| Compound | Space group | Case | Functional | IP [eV] |
|---|---|---|---|---|
| BaZnSi | P63/mmc | (11-20) surface, 4.3 Å film | BEEF-vdW | 2.98 |
| (1 0 0) CdSbP surface | C2, #5 | film thickness 4.4 Å | DFT (LDA) | 4.74 |
| (1 1 0) ThCs2H2S4 surface | P-1, #2 | film thickness 9.8 Å | optPBE-vdW | 4.78 |
| (11-20) Ru3Ti2Sb2 surface | R3m, #160 | film thickness 4.4 Å | DFT-r2SCAN | 4.25 |